PdNi3 [Cmmm], -1.2% biaxial strain in the (100) plane
functional: MEAM (force field)
volume: 12 A^3/atom

rhombohedral Ru4Ge3C [R3, no. 146]
functional: DFT (r2SCAN)
remark: doubtful: the gap is so narrow that the bands may be crossed or inverted
calculated band gap: 0.1 eV

B2 WMo [Pm-3m]
functional: DFT (LDA)
DOS within ~0.2 eV of EF: 0.561 states/eV per atom
mean Fermi velocity ⟨vF⟩: 6.139 10⁵ m/s

orthorhombic Al3GaSb2As2 [Cmm2, no. 35], biaxially strained by +3.6% in the (001) plane
functional: HSE06@PBE
calculated band gap: 0.8 eV